Computed values

Within r²SCAN, a (10-1) slab of CuRb4Si2O7 in P-1, triclinic (Rb-terminated, with Rb and 2 O beneath) is found to have a surface energy per unit area of 0.35 J/m². Within DD-RSH-CAM, O incorporated on the N sublattice in cubic antiperovskite BiSr3N is found to have an E(1+/0) - E_VBM of 0.96 eV and an E_CBM - E(1+/0) of 0.00 eV. Within r2SCAN with HSE06 band edges, Co incorporated on the Li sublattice in alpha-Li3BO3 (site 4e at 0.01 0.23 0.48) is found to have an emission bandwidth at 300 K for hole capture by a center of charge 0 of 0.83 eV. Within r²SCAN, a (02-21) slab of ZnP2N4 in R-3, rhombohedral (P-terminated, with N, P and ZnN3 beneath) is found to have a vacuum work function of 6.38 eV. Within r2SCAN+U, a (10-1) slab of tavorite-type FeSO4F in C2/c, monoclinic (O-terminated, with FeSO2F beneath) is found to have an atom-projected moment m of the Fe atoms closest to the surface of 3.94 μB. The (010) surface of Ag2TeO3 in P21/c (ending in O over Ag, from the bulk band edges) was studied in HSE, where its electron affinity (EA) equals 4.06 eV. A (101) slab of GaCuTeSe in I212121, orthorhombic (Cu-terminated, with Se beneath, from the bulk band edges) was studied in HSE, where its VBM depth below vacuum equals 5.31 eV. Within r²SCAN, a (100) slab of MoV4Sb4 in I4/m, tetragonal (Sb-terminated, with V beneath) is found to have a mean in-plane tensile surface stress of 0.5 N/m. Within r2SCAN with HSE06 band edges, Al incorporated on the Si sublattice in X1-Y2SiO5 (in the growth that favours it most) (remark: further charges may be stable) is found to have a ΔHf (EF = E_VBM + Eg/2) of -0.11 eV. The (010) surface of CaAgF3 in Pnma (ending in half a plane of AgF over F, from the bulk band edges) was studied in HSE, where its VBM depth below vacuum equals 7.79 eV. Within HSE, a (10-1) slab of ordered SnSe0.75S0.25 in Pm, monoclinic (Se-terminated, with Sn beneath, from the bulk band edges) is found to have a VBM depth below vacuum of 5.81 eV. Within r2SCAN with HSE06 band edges, Ni incorporated on the Mg sublattice in ordered CaMgGe0.5Si0.5 in P4mm, tetragonal is found to have an E(0/1-) - E_VBM of 0.07 eV, an E_CBM - E(0/1-) of 0.43 eV, an E(1-/2-) - E_VBM of 0.36 eV and an E_CBM - E(1-/2-) of 0.14 eV.